First-principles data

crystal & space group & case & theory & work function [eV] \\
\hline
L12 Fe$_{3}$Ge & - & (110) surface plane, terminated by 2 Fe over FeGe & r2SCAN & 4.0 \\
Yb$_{2}$MgSi$_{2}$ & P4/mbm, No. 127 & (110) surface plane, terminated by Yb over Si & r2SCAN & 2.7 \\